Compound & Space group & Case & Functional & Remark & Substitution energy [eV] \\
\hline
φ-In₂Ag & - & calcium substituting for indium, substituted fraction x = 1/16 & MS-PBEl & doubtful: it includes the strain energy of another functional's geometry & -1.2 \\
ordered GaTe₀.₅S₀.₅ & - & germanium substituting for gallium (next to 1 Ga, 1 S and 2 Te) in a sheet, substituted fraction x = 1/16 & r²SCAN+SOC & doubtful: it includes the strain energy of another functional's geometry & 1.6 \\
Mg3IrCu2 & P-3m1 & Fe substituting for Cu (site 3 of 3), 1 in 12 & r²SCAN+rVV10 & - & 0.9 \\
tetragonal Pt₉ZrMg₂ & #123 & nickel substituting for platinum (site 1 of 4), substituted fraction x = 1/18 & HSE06 & - & 0.9 \\
monoclinic ordered In₀.₂Ga₀.₈As₀.₄Sb₀.₆ & #8 & selenium substituting for antimony (next to 4 Ga), substituted fraction x = 1/9 & r²SCAN & doubtful & 0.0 \\
tetragonal Pd₅PtLa₈ & #82 & nickel substituting for palladium (site 1 of 2), substituted fraction x = 1/10 & HSE06 & - & 1.4 \\
Pd3NiSe6 & R3 & Br substituting for Se (site 1 of 2), 1 in 24 & optB88-vdW & doubtful: it includes the strain energy of another functional's geometry & -0.5 \\
cubic Co₄HfY & #216 & lutetium substituting for yttrium, substituted fraction x = 1/4 & GGA-PBEsol & - & -0.4 \\
V2Se3 & P21/m & Sb substituting for Se (3-fold site), 1 in 18 & GGA-PBEsol & - & 1.7 \\
trigonal Mo₂NbSe₂Te₄ & #156 & iodine substituting for tellurium (site 3 of 4), substituted fraction x = 1/16 & r²SCAN+rVV10 & - & 0.3 \\
tetragonal InZr₂Mg & #123 & gallium substituting for indium, substituted fraction x = 1/8 & LDA & doubtful: it includes the strain energy of another functional's geometry & -0.1 \\
cubic gallium nitride & - & boron substituting for gallium, substituted fraction x = 1/16 & LDA & doubtful: it includes the strain energy of another functional's geometry & 0.0 \\
rhombohedral MnTa₃Mg₄N₈ & #166 & phosphorus substituting for nitrogen (next to 3 Mg and 3 Ta), substituted fraction x = 1/16 & MS1 & doubtful: it includes the strain energy of another functional's geometry & 3.8 \\
tetragonal Bi₂LuO₄At & #123 & tin substituting for bismuth, substituted fraction x = 1/8 & r²SCAN+rVV10 & doubtful: it includes the strain energy of another functional's geometry & 0.5 \\
tetragonal AuSrBa₂ & #123 & cesium substituting for barium, substituted fraction x = 1/16 & GGA-PBEsol & - & 0.8 \\
WMoS2Te2 & P21/m & P substituting for S (next to 3 W), 1 in 8 & PET-OMat-S (machine-learned potential) & doubtful: it includes the strain energy of another functional's geometry & 1.2 \\
GdFeO3-type lanthanum titanium trioxide & - & phosphorus substituting for oxygen (4-fold site), substituted fraction x = 1/24 & r²SCAN+D3(BJ)-ATM & doubtful: it includes the strain energy of another functional's geometry & 5.4 \\
monoclinic ordered AlTeBr₀.₅I₀.₅ & #8 & arsenic substituting for tellurium (site 1 of 2), substituted fraction x = 1/12 & rVV10 & - & 1.3 \\
orthorhombic STO & #74 & nickel substituting for titanium, substituted fraction x = 1/6 & r²SCAN+rVV10 & - & 8.1 \\
orthorhombic ordered HgSe₀.₂₅Te₀.₇₅ & #31 & phosphorus substituting for selenium, substituted fraction x = 1/4 & PET-OMat-S (machine-learned potential) & - & 1.0 \\
tetragonal ordered Cs₀.₅Li₀.₅Cl & #129 & tellurium substituting for chlorine (6-fold site), substituted fraction x = 1/16 & r²SCAN & - & 3.9 \\
cubic AgPt₄La & #216 & cadmium substituting for silver, substituted fraction x = 1/4 & MACE-MPA-0 (machine-learned potential) & - & -0.6 \\
monoclinic Sn₃Si₅C₃Ge₅ & #6 & antimony substituting for germanium (site 1 of 5), substituted fraction x = 1/10 & r²SCAN & - & 1.2 \\
tetragonal Al₄IrYSi₂ & #123 & germanium substituting for aluminum, substituted fraction x = 1/16 & HSE06 & doubtful: it includes the strain energy of another functional's geometry & 1.0 \\